| compound | symmetry | system | method | remark | result |
|---|---|---|---|---|---|
| C | Fd-3m | S on C's site next to S on C's site, charge -2, atom: S with 7 C at 1.67 to 2.11 Å and 1 S at 2.34 Å, part of the defect | PBEsol ΔSCF on r2SCAN geometries | such values missed their lab check, which had only other elements; one k-point can split like atoms by about 0.3 eV | S 2p core-level binding energy shift relative to substitutional S on the C site in charge state +2 -7.66 eV |
| monoclinic hafnium(IV) oxide | - | S–H complex (S_{O}–H_{i}), charge +3, on the O site with 3 Hf at 2.04 to 2.14 Å, atom: S with 1 O at 1.70 Å and 4 Hf at 2.50 to 3.23 Å, part of the defect | HSE06 ΔSCF on r2SCAN geometries | such values missed their lab check, which had only other elements | S 2p core-level binding energy shift relative to substitutional S on the O site in charge state 0 3.63 eV |
| CuAu-I ordered In0.5Ga0.5As | - | S–vacancy complex (SAs–VAs), In and Ga in alternate (001) planes (the real alloy is mostly random), charge 0, atom: S with 2 Ga at 2.41 to 2.42 Å and 1 In at 2.58 Å, part of the defect | r2SCAN ΔSCF | such values missed their lab check, which had only other elements; one k-point can split like atoms by about 0.3 eV | S 2p core-level binding energy shift relative to substitutional S on the As site in charge state +1 -0.64 eV; initial-state component of the S 2p XPS chemical shift, referenced to sulfur substituting for arsenic in the +1 charge state -0.73 eV; final-state relaxation contribution to the S 2p BE shift (reference: S on the As sublattice at charge +1) 0.09 eV |
| β-gallium sesquioxide | C2/m | C–S complex (CO–SO), charge 0, on the O site with 3 Ga at 1.84 to 1.94 Å, atom: S with 1 C at 1.78 Å and 3 Ga at 2.23 to 2.29 Å, part of the defect | r2SCAN ΔSCF | such values missed their lab check, which had only other elements | S 2p core-level binding energy shift relative to substitutional S on the O site in charge state 0 1.87 eV; initial-state component of the S 2p XPS chemical shift, referenced to sulfur substituting for oxygen in the 0 charge state 1.87 eV; final-state relaxation contribution to the S 2p BE shift (reference: S on the O sublattice at charge 0) 0.00 eV |
| zinc-blende ZnS | - | Na–vacancy complex (NaZn–VS), charge -1, atom: S with 3 Zn at 2.28 Å and 1 Na at 2.63 Å, 2.6 Å from the defect | r2SCAN ΔSCF | such values missed their lab check, which had only other elements | S 2p core-level shift (CLS) referenced to the ideal bulk crystal -0.96 eV; initial-state term of ΔEB(S 2p) (defective minus perfect crystal) -1.07 eV; final-state term of the S 2p CLS (referenced to the defect-free bulk) 0.11 eV |
| molybdenite (moly disulfide) | P6_3/mmc | Se–H complex (Se_{S}–H_{i}), 2H polytype, at the measured lattice, charge -1, atom: S with 1 H at 1.44 Å and 3 Mo at 2.43 to 2.73 Å, 1.4 Å from the defect | r2SCAN ΔSCF | such values missed their lab check, which had only other elements | S 2p core-level shift (CLS) referenced to the ideal bulk crystal 0.06 eV; initial-state term of ΔEB(S 2p) (defective minus perfect crystal) -0.03 eV; final-state term of the S 2p CLS (referenced to the defect-free bulk) 0.09 eV |
| 4H-carborundum | - | S–H complex (S_{C}–H_{i}), 4H polytype, charge +1, on the C site with 4 Si at 1.89 Å, atom: S with 4 Si at 2.17 to 2.34 Å, part of the defect | r2SCAN ΔSCF | such values missed their lab check, which had only other elements | S 2p core-level binding energy shift relative to substitutional S on the C site in charge state +2 -0.82 eV; initial-state component of the S 2p XPS chemical shift, referenced to sulfur substituting for carbon in the +2 charge state -0.81 eV; final-state relaxation contribution to the S 2p BE shift (reference: S on the C sublattice at charge +2) -0.01 eV |
| alpha-germanium | - | Bi–S complex (BiGe–SGe), at the measured lattice, charge +1, atom: S with 3 Ge at 2.40 Å, part of the defect | PBEsol ΔSCF on r2SCAN geometries | such values missed their lab check, which had only other elements; one k-point can split like atoms by about 0.3 eV; less sure, as charge may have moved towards the hole | S 2p core-level binding energy shift relative to substitutional S on the Ge site in charge state 0 0.11 eV |
| wurtzite GaN | P63mc | F on N's site next to S on N's site, charge +1, atom: S with 4 Ga at 2.26 to 2.38 Å, part of the defect | HSE06 ΔSCF on r2SCAN geometries | such values missed their lab check, which had only other elements | S 2p core-level binding energy shift relative to substitutional S on the N site in charge state +1 -0.18 eV |